Calculated properties

| crystal | symmetry | system | method | remark | E_surf [J/m^2] |
|---|---|---|---|---|---|
| tetragonal YAuCuSi2 | I-4m2, no. 119 | (100) surface plane, 6.1 Å thick film | r2SCAN+SOC | doubtful: it includes the strain energy of another functional's geometry | 1.5 |